- Ni_n cluster (n = 3) on silylated α-cristobalite SiO2(101) (OSiMe3 coverage 2.4 nm⁻², OH coverage 2.4 nm⁻²), lowest-energy geometry found, no chemical reaction with the support: PBEsol (remark: the same calculation in r2SCAN+rVV10 missed its lab check; an atom lies within the surface; rests on an intact structure that is metastable against reacting with the surface) formation energy per atom with respect to bulk metal 2.56 eV, binding energy per atom relative to free atoms (positive = bound) 2.90 eV
- Ru_2 on hydroxylated m-HfO2(-111) (2.3 terminal and 2.3 bridging OH groups per nm²), lowest-energy geometry found, no chemical reaction with the support: PBEsol (remark: the same calculation in r2SCAN+rVV10 missed its lab check; rests on an intact structure that is metastable against reacting with the surface) formation energy per atom with respect to bulk metal 3.89 eV, binding energy per atom relative to free atoms (positive = bound) 3.88 eV
- Ru_6 cluster supported on a MoTe2 monolayer, lowest-energy geometry found, no chemical reaction with the support: r²SCAN+rVV10 (remark: this method missed its lab check; rests on an intact structure that is metastable against reacting with the surface; its magnetic state differs between methods) formation energy per atom with respect to bulk metal 2.63 eV, binding energy per atom relative to free atoms (positive = bound) 4.04 eV, energy required to break up into separate 4- and 2-atom clusters on the surface 3.24 eV, energy required to break up into separate 3- and 3-atom clusters on the surface 3.87 eV
- 6-atom Re cluster adsorbed on Si(111) whose top Si atoms each carry one CH3, lowest-energy geometry found, no chemical reaction with the support: rev-vdW-DF2 (remark: the same calculation in r2SCAN+rVV10 missed its lab check) formation energy per atom with respect to bulk metal 3.50 eV, binding energy per atom relative to free atoms (positive = bound) 4.58 eV
- Nb6 cluster adsorbed on the bare TiN(111) surface with Ti termination, lowest-energy geometry found, no chemical reaction with the support: PBEsol (remark: the same calculation in r2SCAN+rVV10 missed its lab check; a larger cell may hold a lower, longer shape; the slab's magnetism may be an artefact) formation energy per atom with respect to bulk metal 0.69 eV, energy required to break up into separate 4- and 2-atom clusters on the surface 0.96 eV, energy required to break up into separate 3- and 3-atom clusters on the surface 1.47 eV
- a 3-atom Co cluster on bare monoclinic WO3(001), lowest form found, unreacted with the surface: rev-vdW-DF2 (remark: the same calculation in r2SCAN+rVV10 missed its lab check; may include a change of the surface itself) formation energy per atom with respect to bulk metal 1.52 eV, binding energy per atom relative to free atoms (positive = bound) 3.65 eV
- Re_4 cluster supported on a MoS2 monolayer, lowest-energy geometry found, no chemical reaction with the support: PBEsol (remark: the same calculation in r2SCAN+rVV10 missed its lab check; rests on an intact structure that is metastable against reacting with the surface) formation energy per atom with respect to bulk metal 3.41 eV, binding energy per atom relative to free atoms (positive = bound) 5.37 eV
- AlN(10-10)-supported Co_6 cluster (bare support), lowest-energy geometry found, no chemical reaction with the support: r²SCAN+rVV10 (remark: this method missed its lab check; a larger cell may hold a lower, longer shape; the flat form isn't level; the reference is hcp Co, though this method puts fcc lower) formation energy per atom with respect to bulk metal 1.31 eV